MoW2O9 [P-3m1] was studied in optB88-vdW, where its volume equals 14 Å³ per atom.